DFT results

## the Σ5 (310)[001] symmetric tilt grain boundary in diamond-cubic C
PBEsol results
remark: not checked against measurements
γGB: 2.550 J/m^2

## Al–Ru pair (neutral atoms, isolated), energetically most favorable electronic state identified
scalar-relativistic r2SCAN results
E(next) − E(lowest) for the electron configurations found at R = 0.2 Å: 0.67 eV
E(next) − E(lowest) for the electron configurations found at R = 0.25 Å: 0.71 eV
E(next) − E(lowest) for the electron configurations found at R = 0.3 Å: 0.69 eV
E(next) − E(lowest) for the electron configurations found at R = 0.35 Å: 0.60 eV
E(next) − E(lowest) for the electron configurations found at R = 0.4 Å: 0.43 eV
E(next) − E(lowest) for the electron configurations found at R = 0.6 Å: 0.07 eV

## intermetallic Y2Cu2In in No. 127, at the r2SCAN equilibrium geometry
r2SCAN + spin-orbit coupling + Boltzmann transport with a constant mean free path results
remark: the same calculation in r2SCAN missed its lab check
apparent carrier conc. n_Hall at 295 K (from magnitude of avg. RH): 5.47 ×10²² cm⁻³
μ_Hall/ℓ (T = 295 K, MFP ℓ in nm): 0.843 cm²/Vs

## Ru (0001), bare, reaction C6H13S* → C6H12 + SH* at a full inhibitor layer of hexanethiol (bound by HexSH → C6H13S* + ½ H2; 5.7 per nm²), A = 1.57 nm² per cell
transition-state theory on rev-vdW-DF2//r2SCAN+rVV10 results
remark: r2SCAN+rVV10 missed its lab check on layers' densities and losses; a lower path may exist; with estimated vibrations
Arrhenius activation energy for the forward reaction (250 °C): 1.56 eV
lg(k_forward/s⁻¹) at 250 °C: -1.8
log10 of the back-reaction rate constant in s⁻¹ at 250 °C: 10.5

## MgO in Fm-3m, interstitial Cr
r2SCAN with HSE06 band edges results
remark: a lower state may be missing; less sure for a partly filled d or f shell; the host's gap may be too narrow
(+2/+1) CTL above the VBM: 3.75 eV
(+2/+1) CTL below the CBM: 2.79 eV
(+1/0) CTL above the VBM: 5.74 eV
(+1/0) CTL below the CBM: 0.79 eV

## Mo (110), bare, reaction EtSH → C2H5S* + H* (by C-H scission; EtSH = ethanethiol), A = 1.12 nm² per cell
optB88-vdW//r2SCAN+rVV10 results
remark: r2SCAN+rVV10 missed its lab check on barriers
Ea from the adsorbed state: 0.76 eV
energy of the transition state with respect to the separated reactants: -0.93 eV

## InGaZnO4 in the amorphous phase, Zn atom (bonded to 4 O; 2.48 Å from the defect) at interstitial H (charge -1; as a hydroxyl; nearest metals Zn at 2.5 Å, Ga at 2.6 Å, Ga at 2.6 Å, Zn at 2.7 Å and In at 3.0 Å)
r2SCAN results
remark: not checked against measurements; a learned potential made the glass; it may ionize in a larger cell; metals trap two of the electrons, and in HSE06 such forms are almost never as stable as charge +1; includes a lasting rearrangement of the glass; without the cell's charged background, about 0.2 eV higher per unit of positive charge; with the core hole its sign may differ
Zn 1s XPS binding energy shift (initial-state approximation) referenced to the mean of all Zn sites in the defect-free film: -0.08 eV
change in the atom's initial-state Zn 1s binding energy on introducing the defect: 0.23 eV

## gas-phase ion-pair formation e⁻ + SeH(NHMe) → Se(NHMe)⁺ + H⁻ + e⁻
B2GP-PLYP-D3(BJ)//ωB97X-D3(BJ) results
remark: not checked against measurements
thermodynamic energy threshold E_thr at 0 K: 10.16 eV